Simulation summary

tetragonal Zn2CdBe2Te5 (space group I-4m2) was studied in DFT (PBEsol), where its lowest optical-branch frequency at the BZ center (negative for an imaginary mode) equals 32.96 cm⁻¹, its average electronic part of the relative permittivity equals 8.451 and its directionally averaged long-wavelength refractive index equals 2.907.

tetragonal ReK2RbO4 (space group I-4) (at a pressure of 5 GPa) was studied in DFT (r2SCAN), where its lowest optical-branch frequency at the BZ center (negative for an imaginary mode) equals 104.2 cm⁻¹, its average electronic part of the relative permittivity equals 3.144, its directionally averaged long-wavelength refractive index equals 1.773 and its n_e − n_o equals -0.109.

Within DFT (r2SCAN), ScCuS2 (space group P3m1) is found to have a lowest optical-branch frequency at the BZ center (negative for an imaginary mode) of 100.4 cm⁻¹, an average electronic part of the relative permittivity of 9.344 and a directionally averaged long-wavelength refractive index of 3.057.

monoclinic GaInSTe2 (space group Cc) ((001) in-plane biaxial strain of -1.5%, no out-of-plane cell relaxation) was studied in DFT (r2SCAN), where its lowest optical-branch frequency at the BZ center (negative for an imaginary mode) equals 39.78 cm⁻¹, its average electronic part of the relative permittivity equals 7.479 and its directionally averaged long-wavelength refractive index equals 2.735.